Simulation summary

monoclinic ZnN4H8Cl2 (space group C2/m); r2SCAN+rVV10; electron effective mass: 0.67 m_e
monoclinic Y6SiAs2Se3 (space group C2/m); r2SCAN; elastic constant (C46): -8.2 GPa
cubic AgCu4Tb (space group F-43m); r2SCAN; volume: 15 Å³/atom
orthorhombic AgK3Te4 (space group Immm); r2SCAN+rVV10; width of hyperbolic range: 2.37 eV; mean interband ε2 from 800 to 2500 nm: 0.85
monoclinic BiIn6Mg2 (space group C2/m); r2SCAN; plasma frequency: 6.70 eV; rms Fermi velocity: 9.84 ×10⁵ m/s; resistivity times mean free path: 11.7 ×10⁻¹⁶ Ω m²; lowest plasma frequency: 5.62 eV; highest plasma frequency: 7.30 eV; resistivity times mean free path along best axis: 9.91 ×10⁻¹⁶ Ω m²
tetragonal Au2PtMg (space group I-4m2); r2SCAN; resistivity times mean free path along worst axis: 16.4 ×10⁻¹⁶ Ω m²
orthorhombic GaV5C2 (space group Immm); r2SCAN; bulk modulus: 230 GPa
orthorhombic Pu2US6 (space group Immm); r2SCAN; sizes of spin moments (with spin-orbit coupling, U): 1.51 μB; sizes of spin moments (with spin-orbit coupling, Pu): 4.09 μB; net spin moment (with spin-orbit coupling): 9.61 μB per formula unit